Simulation summary

formula & system & method & remark & partial charge of the reacting Hf atom at the transition state from Bader analysis [e] & partial charge of the reacting Cl atom at the transition state from Bader analysis [e] \\
\hline
clean (111) surface of copper & reaction HfCl4 → HfCl3* + Cl* at a full inhibitor layer of benzoic acid (bound by PhCOOH → C7H5O2* + ½ H2; 5.4 per nm²), less one molecule per cell,, slab cell with a surface area of 1.48 nm² & r2SCAN+rVV10 & the inhibitors move aside, over an unknown barrier & 2.40 & -0.57 \\